A 2D form of Ge1 S4 Sb2 was studied in SCAN (remark: doubtful), where its VBM depth below vacuum equals 5.10 eV.

Co1 Ni4 Si10 in R-3m, #166 (+2.4% biaxial strain in the (0001) plane, other dimensions held) was studied in LDA, where its average nearest-neighbor distance ⟨dNN⟩ equals 2.318 Å, its minimum distance from Ni to its nearest neighbors equals 2.315 Å and its longest Ni bond length in the first coordination shell equals 2.374 Å.

Ag1 Li2 Tl1 in Fm-3m, #225 was studied in r²SCAN, where its volume equals 17.5 Å3/atom.

silicon (at 8 GPa) was studied in GW (G0W0 from PBE), where its calculated direct gap Eg,dir equals 3.248 eV. In the lab, Si (Fd-3m) at ambient pressure shows a smallest direct gap of 3.45 eV (low temperature).

Within rev-vdW-DF2, Mo1 Nb1 Se6 Sn1 in P3m1, #156 is found to have a density of states within about 0.2 eV of the Fermi energy of 0.426 states/eV per atom.

platinum disulfide in Pa-3, #205 was studied in rVV10, where its ΔHf equals -0.23 eV per atom. When PtS2 (P-3m1) is measured, the formation enthalpy is -108.8 kJ/mol, or -0.3759 eV/atom.

Ge2 Sb1 Sc1 Te5 in P3m1, #156 (+2.4% biaxial strain in the (0001) plane) was studied in LDA, where its calculated direct gap Eg,dir equals 0.266 eV.

SrCaHf2O6 in P4/mmm was studied in LDA, where its calculated direct gap Eg,dir equals 3.918 eV.